When a (11-20)-oriented surface of hexagonal CN2VW2 in P-6m2 (4.3 Å thick film) is calculated with HSE, the E_vac − EF is 4.3 eV.